First-principles data

amorphous InGaZnO4 (a-InGaZnO4), Ga atom (with a share of the trapped electrons; neighbours O at 1.84, 1.87, 1.90 and 1.91 Å; nearest metal In at 3.07 Å; 2.26 Å from the defect) at an O vacancy (charge 0; the missing O was bonded to 1 In, 1 Ga and 1 Zn; nearest metals In at 1.8 Å, Zn at 1.9 Å, Ga at 2.3 Å, In at 2.9 Å and In at 3.5 Å) by LAK on r2SCAN geometries (remark: such values missed their lab check; a learned potential made the glass) => quadrupole coupling C_Q of ⁷¹Ga 32.5 MHz, field-gradient asymmetry η 0.54